Computed values

monoclinic hafnium dioxide (P2₁/c), sulfur–vacancy defect pair (S_O–v_O), 0 charge state, on the oxygen site with 3 hafnium neighbors between 2.04 and 2.14 Å / r2SCAN meta-GGA / Q_Hf (Bader, single atom at r = 2.0 Å from the defect centre): 2.29 e / Q_Hf (Bader, single atom at r = 2.1 Å from the defect centre): 2.14 e / O QTAIM charge (single atom, 2.5 Å from the defect centre, lower-valued of 2 site types there): -1.37 e / partial charge q from Bader analysis of one O atom 2.5 Å away from the defect center, the higher in signed value of 2 types there: -1.31 e / Q_Hf (Bader, single atom at r = 2.6 Å from the defect centre): 2.30 e / Q_O (Bader, single atom at r = 2.7 Å from the defect centre): -1.30 e